Calculated properties

rhombohedral La3BiSe3 (R3c) by r2SCAN+rVV10 => average volume per atom 28 Å³ per atom
SrCoGe2O6 (C2/c) by r2SCAN+U => maximum on-site magnetic moment 2.64 μ_B, Js 0.00 T, energy by which FM order is favored over the best competing order -2 meV per magnetic atom
CaMgBeN2 (P4/nmm) by r2SCAN+rVV10 => average volume per atom 14 Å³ per atom
tetragonal TiFePt2 (P4/mmm) by DFT-r2SCAN => formation energy -0.8 eV/atom
MnPt(CN)2 (Cmcm) by DFT-r2SCAN => calculated electronic band gap 0.0 eV
rhombohedral AgNiF3 (R-3c) by r2SCAN linear response => magnon bandwidth from linear-response theory 83 meV, Weiss temperature from linear-response exchange parameters -310 K, linear-response magnon speed 29.0 km s⁻¹
monoclinic BaIn2Sn4 (Cc) by DFT-PBE => average volume per atom 36 Å³ per atom
BaMnPF (P4/nmm) by DFT-r2SCAN => calculated minimum direct energy gap 1.29 eV
tetragonal BaCr2F6 (I4122) by r2SCAN+U => formation energy -3.1 eV/atom
tetragonal CdFeI4 (I-4) by r2SCAN+rVV10 => formation energy -0.5 eV/atom
GaCrTe3 (R3m) by r2SCAN+rVV10 (remark: the magnetic order is undecided) => net magnetic moment μ 0.0 Bohr magnetons per atom
monoclinic AgHg4O4Cl (C2/c) by r2SCAN+rVV10 => calculated minimum direct energy gap 1.36 eV